First-principles data

## amorphous InGaZnO4 of low density (5.53 g/cm³), In atom (bonded to 5 O; 3.30 Å from the defect) at an O vacancy (charge 0; the missing O was bonded to 2 Ga and 3 Zn; nearest metals Zn at 1.7 Å, Ga at 1.7 Å, Ga at 2.3 Å, Zn at 2.4 Å and Zn at 2.5 Å)
r²SCAN results
remark: not checked against measurements; a learned potential made the glass; with the core hole its sign may differ
initial-state In 1s core-level shift (CLS) from the mean In binding energy in the defect-free film: 0.32 eV
initial-state contribution to the In 1s binding energy shift, referenced to the same atom with no defect present: 0.11 eV